{"compound": "benitoite-type BaTiSi3O9", "system": "-1% biaxial strain parallel to (10-10)", "method": "PET-OMat-S (machine-learned potential)", "strain energy [meV/atom]": 1.846, "average of the two in-plane principal stresses (tension taken as positive) [GPa]": -2.151}
{"compound": "SiGe", "space_group": "P-6m2, No. 187", "system": "biaxially strained by +2.4% in the (10-10) plane, cell otherwise fixed", "method": "Tersoff (force field)", "strain energy [meV/atom]": 15.25, "average of the two in-plane principal stresses (tension taken as positive) [GPa]": 4.543}